* α-Al2O3 [R-3c, rhombohedral], C atom occupying an O lattice site paired with a missing O atom (CO–VO), charge +1, spin 1/2, about C1 symmetry, nucleus: O with 4 Al at 1.81 to 2.06 Å, 2.55 Å from the atom with the most spin: r2SCAN on HSE06 geometries quadrupole coupling eQVzz/h of ¹⁷O 2.30 MHz, net spin on the atom (in its Voronoi cell) 0.024 electrons
* silanol-terminated SiO2(101) in the α-cristobalite structure, αOH = 4.9 OH/nm² (single silanols only), reaction O-AlEt2* + NH3 → O-AlEt(NH2)* + C2H6 (co-reactant's ligand exchange; following O-H* + AlEt3 → O-AlEt2* + C2H6; the grafted Al is bonded to one O and one OH of the surface), slab model with a 1.63 nm² lateral cell: r2SCAN+rVV10 lower bound on the transition state's imaginary frequency 976 cm-1
* melt-quenched amorphous InGaZnO4 (quench rate 270 K/ps), Zn atom (bonded to 3 O; to 4 O without the defect; 1.65 Å from the defect) at an O vacancy (charge 0; the missing O was bonded to 2 In and 2 Zn; nearest metals Zn at 1.7 Å, In at 1.9 Å, In at 2.1 Å, Zn at 2.6 Å and Zn at 3.2 Å): LAK on r2SCAN geometries (remark: such values missed their lab check; a learned potential made the glass) quadrupole coupling C_Q of ⁶⁷Zn 6.3 MHz
* an isolated pair of neutral He and Mn atoms, lowest electronic state found, relative to the separate atoms: scalar-relativistic r2SCAN (remark: not checked against measurements) interaction energy (1.2 Å apart) 5.683 eV, interaction energy (1.3 Å apart) 3.862 eV, interaction energy (1.4 Å apart) 2.720 eV, interaction energy (1.5 Å apart) 1.993 eV, interaction energy (1.6 Å apart) 1.518 eV, interaction energy (1.8 Å apart) 0.967 eV
* wurtzite GaN with 12.5% Zn and 12.5% Zr on the cation sublattice, σ = 0, Ga36Zn6Zr6N48 SQS (one configuration), lowest path found for P reversal of 48 f.u., no constraint on the path: r2SCAN+rVV10 (remark: not checked against measurements) switching barrier 92.2 meV per formula unit
* extra In atom in organosilicate glass (SiCOH) with one methyl group to three Si, charge state q = +2, electron chemical potential at midgap, average over the cells' most stable sites: HSE06 on r2SCAN geometries (remark: not checked against measurements; the glass is a bond-switching model) solution energy (against a free In atom) 1.76 eV
* clean CoSi2(111) with the surface stacking sequence Si/Co/Si, surface Si atom (bonded to 3 Co and 2 Si, and to Cl and Ta of the adsorbate; level with the adsorbate-free surface's top heavy atom) beside reacted TaCl5 (split into Cl3Ta (on Co and Si), Cl (on Si) and Cl (on Co and Si)), coverage 0.91 × 10¹⁴ cm⁻²: r2SCAN ΔSCF on r2SCAN+rVV10 geometries (remark: its lab check passed, but had no case like this; other products may be lower) core-level Si 2p3/2 binding energy (from the Fermi level, calibrated to one measured line) 99.65 eV, core-level Si 2p3/2 binding-energy shift (relative to the substrate's own line) 0.26 eV, initial-state part of the Si 2p3/2 shift (relative to the substrate's own line) 0.22 eV, final-state (screening) part of the Si 2p3/2 shift (relative to the substrate's own line) 0.04 eV
* model native oxide of Cu: Cu2O(100), bridging OH coverage 5.6 per nm², reaction Ru(chd)(CO)3 → C9H7O3Ru* + H* (by C-H scission; Ru(chd)(CO)3 = tricarbonyl(1,3-cyclohexadiene)ruthenium), 1.43 nm² of surface per supercell: r2SCAN+rVV10 H-O distance at the transition state (a bond that the reaction forms) 1.21 Å, C-Cu distance at the transition state (a bond that the reaction forms) 1.92 Å, C-H distance at the transition state (a bond that the reaction breaks) 1.59 Å, lower bound on the transition state's imaginary frequency 831 cm-1
* bare AlN(10-10), C atom (bonded to 2 C and O, and to N of the surface) of intact adsorbed acetylacetone (enol), coverage 1.08 per nm²: PBEsol ΔSCF on r2SCAN+rVV10 geometries (remark: not checked against measurements; at best metastable, as a reacted form is lower) core-level C 1s binding-energy shift (relative to C bonded to O and 2 C in gaseous Hacac, 1.31, 1.38 and 1.49 Å from its heavy neighbours) -0.03 eV
* m-HfO2, La atom occupying a Hf lattice site paired with H at an interstitial site (La_Hf–H_i), charge +1, spin 1/2, about C1 symmetry, nucleus: La with 7 O at 2.28 to 2.45 Å and 1 H at 2.85 Å, part of the defect, 2.34 Å from the atom with the most spin: HSE (remark: the isotropic part lacks core polarization) isotropic ¹³⁹La hyperfine coupling a 125 MHz, axial ¹³⁹La hyperfine coupling b (A∥ = a + 2b) 40.2 MHz
* strained SiO2 etching by HF2⁻(aq) (ring cluster Si(OH)2O(SiH2O), Si-O bond broken at Si(OH)2-O), 3 additional explicit H₂O, etchant at 1 mol L⁻¹, associative reaction path: ωB97M-V/SMD//B3LYP-D4 (remark: this method missed its lab check) electronic energy of the reactant complex relative to the separated reactants -58.4 kJ/mol, electronic energy of the first transition state relative to the separated reactants (Si-F forms and H transfer) -47.9 kJ/mol, electronic energy of the intermediate relative to the separated reactants (adduct) -99.0 kJ/mol, electronic energy of the second transition state relative to the separated reactants (Si-O breaks and H transfer) -97.9 kJ/mol, electronic energy of the product complex relative to the separated reactants -170.2 kJ/mol
* HCl on bare WC(0001) (W termination), coverage 1.14 × 10¹⁴ cm⁻², molecular state: RPBE (remark: at best metastable, as a reacted form is lower in r2SCAN+rVV10) shortest bond from adsorbate Cl to surface W 2.96 Å
* Sc vacancy on Al-terminated L12 Al3Sc(110), ideal surface with the energetically preferred termination: GGA-PBEsol (remark: not checked against measurements) effective formation energy (against the bulk, stoichiometric crystal at 300 °C) 1.15 eV
* clean Si0.75Ge0.25(001)-(2×1) surface, pseudomorphically strained to Si (−1.0% strain), reaction PH3(g) → PH2* + H* (dissociative adsorption; PH2 goes to the Si atom and H to the Ge atom) at the two atoms of one dimer (bare Si and bare Ge), slab model with a 2.36 nm² lateral cell: rev-vdW-DF2//r2SCAN+rVV10 (remark: not checked against measurements; one random arrangement of the alloy) adsorption energy before reaction (negative if bound) -1.11 eV, reaction energy (from the separated reactants to the product) -1.58 eV
* WOCl4 on mono-H-terminated Si(100)-(2×1), both dimer atoms carrying one H each, coverage 0.85 × 10¹⁴ cm⁻², molecular state: r2SCAN+rVV10 (remark: not checked against measurements; the gap nearly closes, so it's sensitive to the cell and method) adsorption energy (negative if bound) -0.68 eV
* β-Si3N4(0001) with 6.0 OH and 6.0 NH per nm², reaction N-H* + Hf(NMe2)4 → N-Hf(NMe2)3* + HNMe2 (Hf(NMe2)4 = tetrakis(dimethylamido)hafnium) at a full inhibitor layer of bis(dimethylamino)dimethylsilane (bound by SiMe2(NMe2)2 + H* → SiC4H12N* + C2H7N; 2.0 per nm²), less one molecule per cell,, 1.50 nm² cell, gas at 10 Pa: transition-state theory on ωB97M-V//r2SCAN+rVV10 (remark: not checked against measurements; an unconfirmed saddle; other bonds change too; the slab has a lower form; with estimated vibrations) log10 of the rate constant of the reaction from the adsorbed state in s⁻¹ (250 °C) -5.2